Computed values

ωB97X-D3(BJ) predicts that gaseous Mg(CF3)Cl⁻ (doublet, anion of: chloro(trifluoromethyl)magnesium) has a Mg-C distance of 2.225 Å, a Mg-Cl distance of 2.298 Å and a C-Mg-Cl angle of 114 degrees.